the gas-phase dissociation SiHEt3⁺ → SiEt3 + H⁺ by ωB97M-V//ωB97X-D3(BJ) (remark: not checked against measurements) -> energy change on dissociation at 0 K 8.59 eV
fluorinated (010)-oriented beta-phase Ga₂O₃, fluorine areal density 11.6×10¹⁴ cm⁻², ligand transfer F* + SiCl4 → Cl* + SiFCl3, which hands Cl to a top Ga atom (originally bonded to 3 F and 2 O; already with 2 Cl in place of as many F), 1.37 nm² slab cell by ωB97M-V//r²SCAN+rVV10 (remark: r2SCAN+rVV10 missed its lab check on barriers; the surface is metastable, as it has a lower form) -> Ea from the adsorbed state 2.24 eV, transition state energy with respect to the separated reactants 1.52 eV, effective activation energy Ea,eff (largest uphill climb from any state to a later one, desorption included) 2.24 eV
cubic MgCu₄In (F4̄3m) by PBEsol + Boltzmann transport (remark: the same calculation in r2SCAN missed its lab check) -> phonon-limited electrical resistivity at 295 K 8.59 uOhm cm, phonon-limited electrical resistivity at 373 K 11.0 uOhm cm, phonon-limited electrical resistivity at 673 K 19.8 uOhm cm
electron-impact dissociative attachment of RuHF₃ gas forming RuHF₂ and F⁻ by CCSD(T)//ωB97X-D3(BJ) (remark: not checked against measurements; a ground state's spin is unsure) -> thermodynamic threshold energy at 0 K -0.23 eV